DFT results

We ran r2SCAN+rVV10 on the reaction Se-Se + HF → Se-F + H-Se of one molecule with one Se-Se bond in GeSe₂ in non-crystalline form (at one 2.41 Å bond picked for a low transition state and for a low product, with the attacked Se bonded to 1 Ge and 1 Se, and the leaving Se to 1 Ge and 1 Se at an angle of 86° to the bond, at the transition state) (remark: a learned potential made the glass) and found that its net charge on the attacked Se by Bader partitioning is 0.06 e, its q_Bader(leaving Se) is -0.48 e, its Bader effective charge of the F atom originating from the molecule is -0.69 e and its Bader charge of the transferred hydrogen is 0.29 e.